| Formula | observed | Method | Remark | Result |
|---|---|---|---|---|
| R-3 CaSnO$_{3}$(01-12)/P-1 Nb$_{2}$Se$_{9}$(010) heterojunction | - | r²SCAN+rVV10 with HSE06 band edges | - | band offset VBM(film) − VBM(substrate) -2.43 eV; band offset CBM(film) − CBM(substrate) 0.89 eV |
| Fm-3m ZrO$_{2}$(110)/F-43m CdSe(110) heterojunction | - | r²SCAN+rVV10 with HSE06 band edges | - | band offset VBM(film) − VBM(substrate) -2.06 eV; band offset CBM(film) − CBM(substrate) 1.54 eV |
| P-4m2 InGaP$_{2}$(100) [zincblende (110)]/P6$_{3}$/mmc AgCoO$_{2}$(10-10) heterojunction | - | r²SCAN+rVV10 with HSE06 band edges | - | band offset VBM(film) − VBM(substrate) 0.86 eV; band offset CBM(film) − CBM(substrate) -0.15 eV |
| F-43m GaP(110) on I-42d CuInS2(110) | - | r²SCAN+rVV10 with HSE06 band edges | - | band offset VBM(film) − VBM(substrate) 0.05 eV |
| Fm-3m MgO(100) on Fm-3m GeTe(100) | - | r²SCAN+rVV10 with HSE06 band edges | - | band offset VBM(film) − VBM(substrate) -1.94 eV; band offset CBM(film) − CBM(substrate) 4.47 eV |
| R-3m GaGeTe(0001)/P2$_{1}$/m HfS$_{3}$(001) heterojunction | - | r²SCAN+rVV10 with HSE06 band edges | - | band offset VBM(film) − VBM(substrate) 1.82 eV; band offset CBM(film) − CBM(substrate) 0.69 eV |
| F-43m CdS(110) on F-43m InAs(110), fit 2 | - | hybrid DFT (HSE06) | this method missed its lab check | band offset VBM(film) − VBM(substrate) -1.45 eV; band offset CBM(film) − CBM(substrate) 0.37 eV |
| F-43m AlP(110)/P-4m2 AlGaAs$_{2}$(112) [zincblende (110)] heterojunction, fit 2 | - | r²SCAN+rVV10 | not checked against measurements | band offset VBM(film) − VBM(substrate) -0.90 eV; band offset CBM(film) − CBM(substrate) -0.39 eV |
| Fd-3m Si(110)/Fd-3m Ge(110) heterojunction, fit 3 | the interface of Si with Ge: valence band offset = 0.2 eV (Ge's edge is the higher, (111) face, thin Ge overlayer on (111) Si, varies with sample preparation, probably not pseudomorphic, photoemission spectroscopy) | r²SCAN+rVV10 with HSE06 band edges | - | band offset VBM(film) − VBM(substrate) -0.96 eV |
| I-42d MgGeAs2(110) on P63/mmc LaSeF(10-12) | - | r²SCAN+rVV10 with HSE06 band edges | - | band offset VBM(film) − VBM(substrate) 1.42 eV; band offset CBM(film) − CBM(substrate) 0.49 eV |
| I-42d AgInTe$_{2}$(110)/Cm B$_{4}$C(010) heterojunction | - | r²SCAN+rVV10 with HSE06 band edges | - | band offset VBM(film) − VBM(substrate) 1.22 eV; band offset CBM(film) − CBM(substrate) -1.76 eV |
| Fd-3m Ge(110)/P-4m2 InGaAs$_{2}$(100) [zincblende (110)] heterojunction | - | hybrid DFT (HSE06) | not checked against measurements | band offset VBM(film) − VBM(substrate) 0.40 eV; band offset CBM(film) − CBM(substrate) 0.52 eV |